With diffusion Monte Carlo on cohesion (with LDA's fixed nodes), we obtain for ClF in P21/c a cohesive energy by diffusion Monte Carlo of 1.28 eV per atom.